Calculated properties

low-density amorphous structure of InGaZnO<sub>4</sub> at 5.24 grams per cubic centimetre, O vacancy holding one H (charge 0; as H on metal; the missing O was bonded to 1 In and 2 Zn; nearest metals Zn at 1.8 Å, In at 1.9 Å, Zn at 2.1 Å, Zn at 2.5 Å and Zn at 3.2 Å)
functional: HSE06 on r2SCAN geometries
remark: not checked against measurements; a learned potential made the glass; this form is never the stable one in HSE06
overall ESR hyperfine broadening from In, Ga and H nuclei (standard deviation σ): 108.3 mT
overall ESR hyperfine broadening from In, Ga and H nuclei (standard deviation σ, single dominant nucleus excluded): 9.4 mT
spin PR (fraction of the ~170-atom supercell): 0.050

TiN(001)/a-Al<sub>2</sub>O<sub>3</sub>/TiN(001) stack with 5.2 extra O atoms per nm², Ti atom (bonded to 2 O at 1.87 to 2.19 Å and 4 N at 2.05 to 2.21 Å; bonded to the added O; in the electrode's outer plane) at O on N's site (in the electrode's outer plane) in a stack
functional: r²SCAN
remark: one small model of the interface; the stack has a lower, rebuilt form
titanium net charge from Bader partitioning of the ground-state density: 2.08 e

Pt2Mo-type VNi<sub>2</sub> (#71), r2SCAN-relaxed structure, a < b < c
functional: LAK + Boltzmann transport with a constant mean free path
remark: the same calculation in r2SCAN missed its lab check; a component's sign depends on the scattering that is assumed; so anisotropic that a polycrystal's value can lie far from the mean
low-field Hall coefficient R<sub>0</sub> for H ∥ a at T = 295 K: 0.527 ×10⁻¹⁰ m³/C
ordinary Hall coefficient for B ∥ b and ω<sub>cτ</sub> ≪ 1 at 295 K (R<sub>H</sub> < 0 for electrons): -0.249 ×10⁻¹⁰ m³/C
initial slope dρ_H/dB of the ordinary Hall resistivity at 295 K for B ∥ c (negative if electron-like): 0.750 ×10⁻¹⁰ m³/C
295 K ordinary Hall coeff. (low field, avg. over directions, − for electrons, + for holes): 0.342 ×10⁻¹⁰ m³/C

elementary step TiNCl* → TiCl* + N* over the TiN(100) facet terminated by both nitrogen and titanium
functional: harmonic transition-state theory on RPBE//rev-vdW-DF2
log10(k<sub>f</sub>/s⁻¹) at 200 °C: -22.1
log10(k<sub>f</sub>/s⁻¹) at 300 °C: -16.0
log10(k<sub>f</sub>/s⁻¹) at 400 °C: -11.7
base-10 logarithm of the per-site reverse rate constant in s⁻¹ at 300 °C and unit coverages: 11.2

CH<sub>3</sub>CH<sub>2</sub>CH<sub>2</sub>CH adsorbed on the Rh (211) facet
functional: optB88-vdW//rev-vdW-DF2
remark: the same calculation in rev-vdW-DF2 missed its lab check
formation energy with CH<sub>4</sub>(g) and H<sub>2</sub>(g) as reference states: 1.96 eV

Ru deposition on an Ru(0001) substrate by thermal ALD with sequential exposures to RuCl4 and then Zn(C2H5)2, doses: 10 Pa for 2 s then 100 Pa for 10 s, with 5 s purges
functional: a mean-field microkinetic model on rev-vdW-DF2 (worse than guessing on published processes)
remark: this model missed its lab check; by-products leave only because the model's crowding weakens their binding; unlimited, CVD-like growth from an endless supply of gas, with solid C favoured; the outcome rests on a by-product's vapour pressure, which is very unsure
net growth per cycle of ruthenium at a deposition temperature of 400 °C: 19 atoms/nm²

SiH<sub>3</sub>(NiPr<sub>2</sub>)(ads) on clean Ir(111), intact molecule, surface coverage 0.98 nm^-2
functional: rev-vdW-DF2
remark: the same calculation in r2SCAN+rVV10 missed its lab check; at best metastable, as a reacted form is lower in r2SCAN+rVV10
energy of adsorption, negative when adsorption is favorable: -0.73 eV

clean (110) facet of W, (cyclopentadienyl)tris(dimethylamido)hafnium adsorbed on a full inhibitor layer of butanoic acid (bound by nPrCOOH → C4H7O* + O* + ½ H2; 4.0 per nm²), 1.48 nm² of surface per supercell
functional: transition-state theory on r2SCAN+rVV10
remark: not checked against measurements; with estimated vibrations
molecular desorption activation energy from the local Arrhenius slope at 250 °C: 0.93 eV
log10 of the pre-exponential for desorption of the adsorbed molecule without reaction, in s⁻¹, at 250 °C: 19.1
common logarithm of k<sub>des</sub> in s⁻¹ for the molecularly adsorbed species leaving intact at 150 °C: 8.1
common logarithm of k<sub>des</sub> in s⁻¹ for the molecularly adsorbed species leaving intact at 250 °C: 10.2
common logarithm of k<sub>des</sub> in s⁻¹ for the molecularly adsorbed species leaving intact at 350 °C: 11.6